AlBSb2 (P-4m2, no. 115) was studied in r2SCAN meta-GGA (remark: without LO-TO splitting), where its highest phonon wavenumber at q = 0 (without LO–TO splitting) equals 536 cm-1.
GaAlNSb (R3m, no. 160) was studied in r2SCAN meta-GGA (remark: without LO-TO splitting), where its highest phonon wavenumber at q = 0 (without LO–TO splitting) equals 690 cm-1.